Simulation summary

LaBi3Fe4O12 (lanthanum bismuth iron oxide) (space group No. 161) by r2SCAN+U => volume 12.4 Å³/atom
RbBaInTe3 (rubidium barium indium telluride) (space group No. 63) by PBE => E_form -1.06 eV per atom
Th(SeO3)F2 (space group No. 2) by r2SCAN+rVV10 => crystal density 6.56 g/cc, E_hull (compound itself excluded from the hull) 15 meV/atom, cohesion energy 5.65 eV per atom
Li10Hg2S7 (lithium mercury sulfide) (space group No. 42) by r2SCAN => crystal density 3.35 g/cc, E_hull (compound itself excluded from the hull) 17 meV/atom, cohesion energy 3.19 eV per atom